r²SCAN gives MgAl3Si4 (space group #229) a width of the energy window where the principal components of Re ε differ in sign of 0.00 eV, a CIELAB chroma C*_ab of 2, a CIELAB lightness of 96, a red–green coordinate a* of -2, a b* of -1 and a minimum ħω_p over polarizations of 12.45 eV.
r²SCAN predicts that AgPd2Al5O10H2 (space group #166) has a width of the energy window where the principal components of Re ε differ in sign of 0.71 eV, a CIELAB chroma C*_ab of 1, a CIELAB lightness of 44, a red–green coordinate a* of 0.00, a b* of 0.0 and a minimum ħω_p over polarizations of 0.02 eV.
r²SCAN predicts that HoIn (space group #221) has a width of the energy window where the principal components of Re ε differ in sign of 0.00 eV, a CIELAB chroma C*_ab of 2, a CIELAB lightness of 82, a red–green coordinate a* of 1, a b* of -2 and a minimum ħω_p over polarizations of 4.14 eV.
r²SCAN gives Sc3Si5 (space group #189) a width of the energy window where the principal components of Re ε differ in sign of 0.00 eV, a CIELAB chroma C*_ab of 5, a CIELAB lightness of 79, a red–green coordinate a* of 1, a b* of -5 and a minimum ħω_p over polarizations of 3.25 eV.
r²SCAN gives Ba5C24F8 (space group #143) a width of the energy window where the principal components of Re ε differ in sign of 0.48 eV, a CIELAB chroma C*_ab of 7, a CIELAB lightness of 38, a red–green coordinate a* of 1, a b* of -7 and a minimum ħω_p over polarizations of 0.00 eV.
r²SCAN predicts that Na4Li8Sn3Sb (space group P63mc) has a width of the energy window where the principal components of Re ε differ in sign of 0.20 eV, a CIELAB chroma C*_ab of 11, a CIELAB lightness of 66, a red–green coordinate a* of 6, a b* of -9 and a minimum ħω_p over polarizations of 0.50 eV.
r²SCAN predicts that Mg2TiWN4 (space group #119) has a width of the energy window where the principal components of Re ε differ in sign of 0.92 eV, a CIELAB chroma C*_ab of 12, a CIELAB lightness of 56, a red–green coordinate a* of 11, a b* of 5 and a minimum ħω_p over polarizations of 1.94 eV.
r²SCAN gives HoRhGe2 (space group #71) a width of the energy window where the principal components of Re ε differ in sign of 0.00 eV, a CIELAB chroma C*_ab of 0.0, a CIELAB lightness of 74, a red–green coordinate a* of 0.00, a b* of 0.0 and a minimum ħω_p over polarizations of 1.97 eV.
r²SCAN predicts that Cs6Pt7Ge7 (space group #174) has a width of the energy window where the principal components of Re ε differ in sign of 0.32 eV, a CIELAB chroma C*_ab of 10, a CIELAB lightness of 73, a red–green coordinate a* of -1, a b* of 10 and a minimum ħω_p over polarizations of 0.33 eV.
r²SCAN predicts that Sc2InS4 (space group #227) has a width of the energy window where the principal components of Re ε differ in sign of 0.00 eV, a CIELAB chroma C*_ab of 15, a CIELAB lightness of 45, a red–green coordinate a* of 1, a b* of -15 and a minimum ħω_p over polarizations of 2.53 eV.